DFT results

| Crystal | Space group | System | Theory | Calculated band gap [eV] |
|---|---|---|---|---|
| trigonal ZrSnS3Se | P3m1 | at a pressure of 1.5 GPa | LDA (VWN) | 0.3 |